Simulation summary

1. La3Zn2Ag (P-3m1): GGA-PBE (remark: doubtful: it includes the strain energy of another functional's geometry) energy of mixing from LaZn and LaAg in the Pm-3m structure 11.76 meV/atom